[HSE06] Ga₃ZnAu₂ (P4̄m2, no. 115): density of states within about 0.4 eV of the Fermi energy = 0.297 states/eV per atom
[HSE12s] V₂MgP₂O₁₀ (C2/m, no. 12), +2% strain applied along the [010] axis: largest single-site spin moment (m_max) = 1.078 μB
[r2SCAN+D3(BJ)] Sb₃Te₄ (R3̄m, no. 166), at 3 GPa: density of states within about 0.2 eV of the Fermi energy = 0.450 states/eV per atom
[revPBE0] Ga₃In₅As₈ (Pmm2, no. 25), Pmm2 ordering, 54% unlike pairs: calculated Eg^dir = 1.148 eV
[r2SCAN] SnReMo₂S₈ (Amm2, no. 38): density of states within about 0.4 eV of the Fermi energy = 0.268 states/eV per atom
[r2SCAN+rVV10] W₄S₂Te₃Se₃ (Pm, no. 6): volume = 21.8 Å3/atom
[EAM (force field)] Ti2Fe (I4/mmm), +1% biaxial strain in the (110) plane (remark: doubtful: it relaxed to a cell whose proportions differ from the given one's by over 8%): strain energy = 2.294 meV per atom, average in-plane normal stress (+ tensile, − compressive) = 2.374 GPa
[PBEsol+SOC] MgZrZn (P4/nmm): density of states within about 0.2 eV of the Fermi energy = 0.574 states/eV per atom